Calculations on a surface N atom (bonded to 2 Si, and to Ti of the adsorbate; 0.3 Å below the adsorbate-free surface's top heavy atom; N-Si 1.70 to 1.75 Å, N-adsorbate Ti 2.13 Å; one of 2 alike) beside reacted Ti(NMe2)4 (split into C6H18N3Ti (on N and Si) and C2H6N (on Si)) on pristine β-Si₃N₄(0001) (surface concentration Γ = 0.67 nm⁻²) with PBEsol ΔSCF on r²SCAN+rVV10 geometries (remark: its lab check passed, but had no case like this; the surface is metastable, as it has a lower form; other products may be lower) yield a core-level N 1s binding energy (from the vacuum level of the adsorbate-free surface, calibrated to one measured line) of 402.32 eV and a core-level N 1s binding-energy shift (relative to the substrate's own line) of -0.49 eV.

With ωB97X-D3(BJ), we obtain for the vapor-phase conversion of MoO₂Cl₂ and In(CH₃)₃ into MoO₂(CH₃)Cl and In(CH₃)₂Cl by exchange of ligands a Mo-Cl distance (reacting bond in the first reactant) of 2.24 Å, a Mo-Cl Mayer bond order (reacting bond in the first reactant) of 1.00, a Hirshfeld charge on the Mo in the first reactant of 0.89 e, a In-C distance (reacting bond in the second reactant) of 2.15 Å, a In-C Mayer bond order (reacting bond in the second reactant) of 1.03 and a Hirshfeld charge on the In in the second reactant of 0.60 e.

With DFT (PBEsol), we obtain for the band of the antisymmetric deformation of CH3 bonded to N (12 modes per cell) at the reacting site after the step Ge-O-H* + Hf(NMe2)4 → Ge-O-Hf(NMe2)3* + HNMe2 (earlier: GeCl4 binds at O-H and loses Cl as HCl, then H2O replaces the grafted group's Cl with OH, releasing HCl (three times)) on OH-terminated α-cristobalite SiO₂(101) with 4.9 single Si-OH groups per nm² (A_cell = 1.6 nm²) (remark: not checked against measurements; the product may have lower forms) an infrared intensity (per cell, field normal to the surface) of 22 km/mol.

With r2SCAN meta-GGA, we obtain for the Cd_Ga-S_N complex in GaN (gallium nitride) (charge 0, Cs symmetry, local vibrational mode: the highest of 3, in a phonon gap) a share of the mode's kinetic energy (on the defect's S) of 0.75, a share of the mode's kinetic energy (on a Ga 2.21 Å from the defect's S, the higher in share of 2 such) of 0.13, a share of the mode's kinetic energy (on a Ga 2.21 Å from the defect's S, the lower in share of 2 such) of 0.08 and an angle of the motion from the c axis (for the defect's S) of 82 degrees.